Formula, Case, Method, Remark, Result
amorphous In-Ga oxide (In:Ga = 1:1), "In atom (with a share of the trapped electrons; neighbours O at 2.11, 2.20, 2.24 and 2.33 Å; nearest metal In at 2.66 Å; 3.5 Å from the defect) at interstitial H (charge -1; as a hydroxyl; nearest metals Ga at 2.3 Å, Ga at 2.6 Å, In at 2.6 Å, Ga at 2.6 Å and In at 2.7 Å)", r²SCAN ΔSCF, "not checked against measurements; a learned potential made the glass; metals trap two of the electrons, and in HSE06 such forms are almost never as stable as charge +1; includes a lasting rearrangement of the glass; without the cell's charged background, about 0.2 eV higher per unit of positive charge", In 3d XPS binding energy shift vs. the mean over In atoms in the defect-free film -0.43 eV
amorphous In-Ga-Zn-O (In:Ga:Zn = 5:1:6), "In atom (neighbours O at 1.99, 2.03, 2.07 and 2.16 Å; nearest metal Zn at 3.16 Å; 2.38 Å from the defect) at an O vacancy (charge +2; the missing O was bonded to 3 In and 1 Ga; nearest metals In at 2.4 Å, In at 2.5 Å, Ga at 2.6 Å, In at 2.8 Å and Zn at 3.4 Å)", r²SCAN ΔSCF, "not checked against measurements; a learned potential made the glass; without the cell's charged background, about 0.2 eV higher per unit of positive charge", In 3d XPS binding energy shift vs. the mean over In atoms in the defect-free film 0.11 eV
amorphous In-Ga-Zn-O (In:Ga:Zn = 3:1:2), "In atom (neighbours O at 2.08, 2.16, 2.20 and 2.29 Å; H at 1.79 Å; nearest metal In at 3.01 Å; 1.79 Å from the defect) at an O vacancy holding two H (charge 0; as two H on metals; the missing O was bonded to 4 In; nearest metals In at 2.1 Å, In at 2.2 Å, In at 2.5 Å, In at 2.5 Å and Ga at 3.6 Å)", LAK ΔSCF on r²SCAN geometries, not checked against measurements; a learned potential made the glass, In 3d XPS binding energy shift vs. the mean over In atoms in the defect-free film 0.21 eV
amorphous InGaZnO4 cooled from the melt at 270 K/ps, metal with a share of the trapped electrons at an O vacancy holding one H (charge -1; with two electrons trapped on metals), LAK ΔSCF on r²SCAN geometries, "not checked against measurements; a learned potential made the glass; without the cell's charged background, about 0.2 eV higher per unit of positive charge; most sites may ionize in a larger cell; some sites aren't minima in HSE06; most sites include a lasting rearrangement of the glass; most sites are probably less stable than at charge +1", "In 3d binding energy minus its mean value in the defect-free film (averaged over 28 In sites) -0.37 eV; minimum In 3d core-level shift (CLS) across 28 In sites, referenced to the mean In binding energy in the defect-free film -1.00 eV; ΔBE(In 3d) relative to the In mean in the defect-free film (max of 28 In sites) 0.41 eV; avg. ΔBE(In 3d) (10 sites bonded to 3 O, vs. mean In BE of the defect-free film) -0.34 eV; avg. ΔBE(In 3d) (9 sites bonded to 4 O, vs. mean In BE of the defect-free film) -0.42 eV; avg. ΔBE(In 3d) (7 sites bonded to 5 O, vs. mean In BE of the defect-free film) -0.48 eV"
amorphous In2O3 (a-In2O3), "In atom (with a share of the trapped electrons; neighbours O at 2.20, 2.22, 2.30, 2.41 and 2.42 Å; nearest metal In at 2.84 Å; 1.85 Å from the defect) at an O vacancy with one H 2.1 Å away (charge -1; as H on metal; the missing O was bonded to 3 In; the metals nearest to the vacant site are In at 1.6 Å, In at 1.8 Å, In at 2.1 Å, In at 3.6 Å and In at 3.8 Å)", r²SCAN ΔSCF, "not checked against measurements; a learned potential made the glass; it may ionize in a larger cell; metals trap two of the electrons, and in HSE06 such forms are almost never as stable as charge +1; without the cell's charged background, about 0.2 eV higher per unit of positive charge", In 3d XPS binding energy shift vs. the mean over In atoms in the defect-free film -0.32 eV
amorphous In-Ga-Zn-O (In:Ga:Zn = 5:1:3), "In atom (with a share of the trapped electrons; neighbours O at 2.08, 2.10, 2.14 and 2.25 Å; nearest metal In at 2.84 Å; 4.87 Å from the defect) at interstitial H (charge -1; as a hydroxyl; nearest metals In at 2.5 Å, In at 2.5 Å, Zn at 2.5 Å, In at 2.6 Å and In at 2.7 Å)", LAK ΔSCF on r²SCAN geometries, "not checked against measurements; a learned potential made the glass; it may ionize in a larger cell; metals trap two of the electrons, and in HSE06 such forms are almost never as stable as charge +1; includes a lasting rearrangement of the glass; without the cell's charged background, about 0.2 eV higher per unit of positive charge", In 3d XPS binding energy shift vs. the mean over In atoms in the defect-free film -0.92 eV
amorphous In-Ga-Zn-O (In:Ga:Zn = 3:1:1), "In atom (with a share of the trapped electrons; neighbours O at 2.21, 2.23, 2.29 and 2.42 Å; nearest metal In at 3.22 Å; 1.77 Å from the defect) at an O vacancy (charge 0; the missing O was bonded to 4 In; nearest metals In at 1.8 Å, In at 2.1 Å, In at 2.4 Å, In at 2.6 Å and In at 3.8 Å)", HSE06 ΔSCF on r²SCAN geometries, not checked against measurements; a learned potential made the glass, In 3d XPS binding energy shift vs. the mean over In atoms in the defect-free film -0.17 eV
amorphous In-Zn mixed oxide with a molar In-to-Zn ratio of 5:1, "In atom (neighbours O at 2.01, 2.04, 2.09 and 2.19 Å; nearest metal In at 3.25 Å; 2.42 Å from the defect) at an O vacancy (charge +2; the missing O was bonded to 3 In; nearest metals In at 2.3 Å, In at 2.4 Å, In at 2.4 Å, In at 3.2 Å and In at 3.5 Å)", LAK ΔSCF on r²SCAN geometries, "not checked against measurements; a learned potential made the glass; without the cell's charged background, about 0.2 eV higher per unit of positive charge", In 3d XPS binding energy shift vs. the mean over In atoms in the defect-free film 0.52 eV
amorphous In-Ga-Zn oxide (In:Ga:Zn = 10:1:1), "In atom (with a share of the trapped electrons; neighbours O at 2.12, 2.12 and 2.14 Å; nearest metal Ga at 2.69 Å; 2.64 Å from the defect) at interstitial H (charge -1; as a hydroxyl; nearest metals In at 2.6 Å, In at 2.6 Å, In at 2.8 Å, In at 2.9 Å and Zn at 2.9 Å)", HSE06 ΔSCF on r²SCAN geometries, "not checked against measurements; a learned potential made the glass; metals trap two of the electrons, and in HSE06 such forms are almost never as stable as charge +1; includes a lasting rearrangement of the glass; without the cell's charged background, about 0.2 eV higher per unit of positive charge", In 3d XPS binding energy shift vs. the mean over In atoms in the defect-free film -0.28 eV
amorphous In-Ga-Zn-O (In:Ga:Zn = 2:1:3), "In atom (with a share of the trapped electrons; neighbours O at 2.08, 2.30, 2.30, 2.37 and 2.51 Å; nearest metal In at 2.72 Å; 4.16 Å from the defect) at interstitial H (charge -1; as a hydroxyl; nearest metals Ga at 2.3 Å, Zn at 2.6 Å, Ga at 2.6 Å, In at 2.8 Å and In at 2.8 Å)", LAK ΔSCF on r²SCAN geometries, "not checked against measurements; a learned potential made the glass; metals trap two of the electrons, and in HSE06 such forms are almost never as stable as charge +1; includes a lasting rearrangement of the glass; without the cell's charged background, about 0.2 eV higher per unit of positive charge", In 3d XPS binding energy shift vs. the mean over In atoms in the defect-free film -0.30 eV
amorphous In-Ga-Zn oxide (In:Ga:Zn = 2:3:1), "In atom (neighbours O at 2.07, 2.08, 2.23, 2.23, 2.29 and 2.32 Å; nearest metal Ga at 3.00 Å; 2.61 Å from the defect) at interstitial H (charge +1; as a hydroxyl; nearest metals Ga at 2.5 Å, In at 2.6 Å, In at 2.6 Å, In at 2.8 Å and Zn at 3.2 Å)", HSE06 ΔSCF on r²SCAN geometries, "not checked against measurements; a learned potential made the glass; includes a lasting rearrangement of the glass; without the cell's charged background, about 0.2 eV higher per unit of positive charge", In 3d XPS binding energy shift vs. the mean over In atoms in the defect-free film 0.10 eV
amorphous In-Ga-Zn-O (In:Ga:Zn = 1:3:6), "In atom (neighbours O at 2.10, 2.11, 2.15 and 2.19 Å; H at 1.90 Å; nearest metal Zn at 3.22 Å; 1.9 Å from the defect) at an O vacancy holding two H (charge +2; as one H on metal and a hydroxyl; the missing O was bonded to 3 In and 1 Zn; nearest metals In at 2.2 Å, In at 2.4 Å, Zn at 2.5 Å, In at 3.1 Å and In at 3.2 Å)", HSE06 ΔSCF on r²SCAN geometries, "not checked against measurements; a learned potential made the glass; without the cell's charged background, about 0.2 eV higher per unit of positive charge", In 3d XPS binding energy shift vs. the mean over In atoms in the defect-free film 0.40 eV
amorphous In-Ga mixed oxide with a molar In-to-Ga ratio of 3:1, "In atom (neighbours O at 2.08, 2.09, 2.11, 2.19 and 2.26 Å; nearest metal In at 3.16 Å; 2.41 Å from the defect) at interstitial H (charge +1; as a hydroxyl; nearest metals In at 2.4 Å, In at 2.4 Å, In at 2.8 Å, In at 2.9 Å and In at 2.9 Å)", HSE06 ΔSCF on r²SCAN geometries, "not checked against measurements; a learned potential made the glass; without the cell's charged background, about 0.2 eV higher per unit of positive charge", In 3d XPS binding energy shift vs. the mean over In atoms in the defect-free film 0.32 eV
amorphous In-Ga mixed oxide with a molar In-to-Ga ratio of 2:1, "In atom (with a share of the trapped electrons; neighbours O at 2.14, 2.19, 2.30, 2.31 and 2.33 Å; nearest metal Ga at 2.73 Å; 1.95 Å from the defect) at an O vacancy holding one H (charge -1; as H on metal; the missing O was bonded to 2 In and 1 Ga; nearest metals Ga at 1.6 Å, In at 1.9 Å, In at 2.4 Å, In at 3.1 Å and Ga at 3.1 Å)", HSE06 ΔSCF on r²SCAN geometries, "not checked against measurements; a learned potential made the glass; metals trap two of the electrons, and in HSE06 such forms are almost never as stable as charge +1; without the cell's charged background, about 0.2 eV higher per unit of positive charge", In 3d XPS binding energy shift vs. the mean over In atoms in the defect-free film -0.39 eV
amorphous In-Ga-Zn-O (In:Ga:Zn = 1:1:2), "In atom (with a share of the trapped electrons; neighbours O at 2.17, 2.20 and 2.36 Å; nearest metal Zn at 2.91 Å; 2.06 Å from the defect) at an O vacancy holding one H (charge -1; as H on metal; the missing O was bonded to 2 In and 2 Zn; nearest metals Zn at 1.7 Å, Zn at 2.0 Å, In at 2.1 Å, In at 2.1 Å and In at 3.1 Å)", HSE06 ΔSCF on r²SCAN geometries, "not checked against measurements; a learned potential made the glass; it may ionize in a larger cell; metals trap two of the electrons, and in HSE06 such forms are almost never as stable as charge +1; without the cell's charged background, about 0.2 eV higher per unit of positive charge", In 3d XPS binding energy shift vs. the mean over In atoms in the defect-free film -0.60 eV
bilayer of a-Al2O3 on top of a-In3GaZn2O8, In atom (bonded to 5 O at 2.06 to 2.34 Å; 5.3 Å from the defect's centre; 7.0 Å into the amorphous In3GaZn2O8 from the other interface) at an O vacancy with added N (charge +4; spin moment 1 μB; 6.9 Å into the amorphous In3GaZn2O8 from the interface) in a stack, HSE06 ΔSCF, atoms' shifts narrowly missed their lab check; one small model of the interface; the mean of any spin-split line; includes a wider rearrangement of the stack; an unsure alignment; atoms move off their sites, indium 3d binding energy minus its average over the interior of the amorphous In3GaZn2O8 lacking the defect 0.60 eV
amorphous In-Ga-Zn oxide (In:Ga:Zn = 1:4:1), "In atom (with a share of the trapped electrons; neighbours O at 2.25, 2.26, 2.28 and 2.28 Å; nearest metal Ga at 2.93 Å; 4.62 Å from the defect) at interstitial H (charge -1; as a hydroxyl; nearest metals Ga at 2.4 Å, In at 2.7 Å, Ga at 3.0 Å, Ga at 3.3 Å and Ga at 3.4 Å)", LAK ΔSCF on r²SCAN geometries, "not checked against measurements; a learned potential made the glass; metals trap two of the electrons, and in HSE06 such forms are almost never as stable as charge +1; includes a lasting rearrangement of the glass; without the cell's charged background, about 0.2 eV higher per unit of positive charge", In 3d XPS binding energy shift vs. the mean over In atoms in the defect-free film -0.15 eV
amorphous In-Ga-Zn-O (In:Ga:Zn = 2:1:1), "In atom (with a share of the trapped electrons; neighbours O at 2.13, 2.16, 2.24 and 2.28 Å; nearest metal Zn at 2.85 Å; 1.81 Å from the defect) at an O vacancy (charge 0; the missing O was bonded to 3 In and 1 Zn; nearest metals In at 1.8 Å, Zn at 2.1 Å, In at 2.3 Å, In at 2.3 Å and Ga at 3.3 Å)", r²SCAN ΔSCF, not checked against measurements; a learned potential made the glass, In 3d XPS binding energy shift vs. the mean over In atoms in the defect-free film -0.34 eV
amorphous In-Ga mixed oxide with a molar In-to-Ga ratio of 1:2, "In atom (with a share of the trapped electrons; neighbours O at 2.05, 2.16, 2.40 and 2.50 Å; nearest metal In at 2.78 Å; 4.28 Å from the defect) at interstitial H (charge -1; as a hydroxyl; nearest metals Ga at 2.4 Å, Ga at 2.6 Å, In at 2.6 Å, Ga at 2.7 Å and In at 3.0 Å)", HSE06 ΔSCF on r²SCAN geometries, "not checked against measurements; a learned potential made the glass; metals trap two of the electrons, and in HSE06 such forms are almost never as stable as charge +1; without the cell's charged background, about 0.2 eV higher per unit of positive charge", In 3d XPS binding energy shift vs. the mean over In atoms in the defect-free film -0.70 eV
amorphous In-Ga-Zn-O (In:Ga:Zn = 1:1:4), "In atom (with a share of the trapped electrons; neighbours O at 2.05, 2.13, 2.18 and 2.19 Å; nearest metal Zn at 2.84 Å; 6.68 Å from the defect) at interstitial H (charge -1; as a hydroxyl; nearest metals Zn at 2.5 Å, Zn at 2.5 Å, Zn at 2.5 Å, Zn at 2.8 Å and Ga at 3.2 Å)", r²SCAN ΔSCF, "not checked against measurements; a learned potential made the glass; it may ionize in a larger cell; metals trap two of the electrons, and in HSE06 such forms are almost never as stable as charge +1; without the cell's charged background, about 0.2 eV higher per unit of positive charge", In 3d XPS binding energy shift vs. the mean over In atoms in the defect-free film -0.45 eV
amorphous In-Zn mixed oxide with a molar In-to-Zn ratio of 1:1, "In atom (with a share of the trapped electrons; neighbours O at 2.15, 2.28, 2.28 and 2.30 Å; nearest metal In at 2.96 Å; 5.11 Å from the defect) at interstitial H (charge -1; as a hydroxyl; nearest metals Zn at 2.6 Å, Zn at 2.6 Å, In at 2.7 Å, In at 2.7 Å and Zn at 3.0 Å)", LAK ΔSCF on r²SCAN geometries, "not checked against measurements; a learned potential made the glass; it may ionize in a larger cell; metals trap two of the electrons, and in HSE06 such forms are almost never as stable as charge +1; includes a lasting rearrangement of the glass; without the cell's charged background, about 0.2 eV higher per unit of positive charge", In 3d XPS binding energy shift vs. the mean over In atoms in the defect-free film 0.04 eV
amorphous In-Zn mixed oxide with a molar In-to-Zn ratio of 1:2, "In atom (with a share of the trapped electrons; neighbours O at 2.13, 2.14 and 2.16 Å; nearest metal Zn at 2.72 Å; 1.57 Å from the defect) at an O vacancy with one H 2.5 Å away (charge -1; as H on metal; the missing O was bonded to 1 In and 3 Zn; the metals nearest to the vacant site are In at 1.6 Å, Zn at 1.8 Å, Zn at 1.8 Å, Zn at 2.1 Å and In at 3.4 Å)", LAK ΔSCF on r²SCAN geometries, "not checked against measurements; a learned potential made the glass; it may ionize in a larger cell; metals trap two of the electrons, and in HSE06 such forms are almost never as stable as charge +1; without the cell's charged background, about 0.2 eV higher per unit of positive charge", In 3d XPS binding energy shift vs. the mean over In atoms in the defect-free film -0.26 eV
amorphous SiO2 on amorphous InGaZnO4 (model 2), In atom (bonded to 4 O at 2.04 to 2.11 Å; 1.4 Å from the defect's centre; at the interface) at an O vacancy with added 2 H (charge +2; 1.1 Å into the amorphous SiO2 from the interface) in a stack, r²SCAN ΔSCF on HSE06 geometries, atoms' shifts narrowly missed their lab check; one small model of the interface; a final state kept from drawing electrons into an empty level, indium 3d binding energy minus its average over the interior of the amorphous InGaZnO4 lacking the defect 1.69 eV
amorphous In-Ga-Zn-O (In:Ga:Zn = 3:2:1), "In atom (with a share of the trapped electrons; neighbours O at 2.17, 2.24, 2.26, 2.27 and 2.31 Å; nearest metal In at 3.09 Å; 1.74 Å from the defect) at an O vacancy (charge 0; the missing O was bonded to 2 In and 1 Ga; nearest metals In at 1.7 Å, In at 1.9 Å, Ga at 2.6 Å, Ga at 3.1 Å and Ga at 3.4 Å)", HSE06 ΔSCF on r²SCAN geometries, not checked against measurements; a learned potential made the glass, In 3d XPS binding energy shift vs. the mean over In atoms in the defect-free film -0.68 eV